Simulation summary

Measurements on ZrV2 (Fd-3m) find a density of 6.4 g/cm³.
Q: What does r2SCAN meta-GGA give for C15 ZrV2?
A: The ρ is 6.28 g/cm^3, the energy relative to the most stable decomposition products is 63 meV per atom, the E_coh is 4.95 eV/atom and the Fermi-level density of states is 1.42 per eV per atom.

Task: estimate the r2SCAN meta-GGA result for WTcSiP (space group Pmm2).
Answer: ρ 9.89 g/cm^3, energy relative to the most stable decomposition products 64 meV per atom, E_coh 5.99 eV/atom and Fermi-level density of states 0.34 per eV per atom